Calculated properties

1. SrLiBiTe3 [P2_1/m]: SOGGA hole conductivity effective mass (directional harmonic mean) 0.552 mₑ
2. V2MnBr6 [C2/m], isolated sheet, number of layers: 1: SOGGA (remark: not the ground state; doubtful: the gap is so narrow that the bands may be inverted) hole conductivity effective mass (directional harmonic mean) 3.927 mₑ
3. Cs2TiBr5I [I4mm]: LDA hole conductivity effective mass (directional harmonic mean) 0.992 mₑ
4. GaSeF [Pnnm]: r²SCAN+D3(BJ) hole conductivity effective mass (directional harmonic mean) 0.830 mₑ
5. Th2S2SeH2 [R-3m], isolated sheet, 2 ML: TASK (remark: doubtful) hole conductivity effective mass (directional harmonic mean) 1.054 mₑ
6. ScSCl [Pmmn], isolated sheet, number of layers: 1: TPSS hole conductivity effective mass (directional harmonic mean) 0.451 mₑ
7. HgSnSe [P3m1]: rSCAN (remark: doubtful: the gap is so narrow that the bands may be inverted) hole conductivity effective mass (directional harmonic mean) 0.400 mₑ
8. CdI2 [P-3m1], isolated sheet, 4 ML: rVV10 hole conductivity effective mass (directional harmonic mean) 0.815 mₑ
9. Fr2ScAgCl6 [Fm-3m]: PBEsol hole conductivity effective mass (directional harmonic mean) 0.851 mₑ, GH 11.35 GPa, aggregate Young's modulus Y (VRH) 30.47 GPa, stiffness matrix element C11 45.31 GPa, stiffness matrix element C12 25.59 GPa, stiffness matrix element C44 12.47 GPa
10. Cs2NbSeCl5 [I4mm]: MS2 hole conductivity effective mass (directional harmonic mean) 1.849 mₑ
11. TaS2H [R3m]: LDA hole conductivity effective mass (directional harmonic mean) 0.847 mₑ
12. Ba4SbBiO [I4mm]: r2SCAN hole conductivity effective mass (directional harmonic mean) 0.280 mₑ
13. Ba3CaTeSe3 [Amm2]: HLE17 hole conductivity effective mass (directional harmonic mean) 0.621 mₑ
14. PbGaF5 [C2/c]: AM05 hole conductivity effective mass (directional harmonic mean) 2.309 mₑ
15. BeAg2SnTe4 [I-4]: BEEF-vdW hole conductivity effective mass (directional harmonic mean) 0.173 mₑ
16. CdAlSbSe [R3m]: mBEEF hole conductivity effective mass (directional harmonic mean) 0.229 mₑ
17. Ba5Sb2O2 [C2/m]: r2SCAN (remark: doubtful) hole conductivity effective mass (directional harmonic mean) 1.466 mₑ
18. Al3GaGe4Se4 [Pm]: rVV10 (remark: doubtful: the gap is so narrow that the bands may be inverted) hole conductivity effective mass (directional harmonic mean) 0.122 mₑ
19. SrScCuTe3 [P21/m]: MS1 hole conductivity effective mass (directional harmonic mean) 0.453 mₑ
20. Zn3Si2GeP6 [C2]: PBEsol hole conductivity effective mass (directional harmonic mean) 0.237 mₑ, GH 52.59 GPa, aggregate Young's modulus Y (VRH) 132.0 GPa, highest Γ-point phonon frequency of the simulation cell 487.3 cm^-1, E_mix (ref. ZnGeP2 and ZnSiP2, both P-4m2) -0.478 meV atom⁻¹, polycrystalline Poisson's ratio ν (Hill average) 0.255
21. Sr4PSbICl [P2/m]: TM (remark: doubtful) hole conductivity effective mass (directional harmonic mean) 0.552 mₑ
22. Fr2VOF5 [I4mm]: PBEsol (remark: doubtful) hole conductivity effective mass (directional harmonic mean) 3.561 mₑ
23. MgZnGa2Al2O8 [Imm2]: LDA (remark: doubtful) hole conductivity effective mass (directional harmonic mean) 1.960 mₑ
24. K4AuBr2Cl [P2/m]: r2SCAN (remark: doubtful) hole conductivity effective mass (directional harmonic mean) 1.887 mₑ